Computed values

When AuCuZnAl (F-43m) is calculated with PET-OMat-S (machine-learned potential), the cell volume per atom is 15 Å³ per atom.
We ran BEEF-vdW on Ti2GaP (Cmcm) and found that its cell volume per atom is 16 Å³ per atom.